Computed values

PET-OMat-S (machine-learned potential) gives Pd_Au (5-fold site) in LaAu3In4 in P4/mmm, no. 123 (on 1 of 12 sublattice sites) a substitution energy of -0.26 eV. HSE06 gives a (100) film of TaVMo (about 8 Å thick (on the ordered crystal's own axes), with Ti for the outermost V) a work function of 3.70 eV.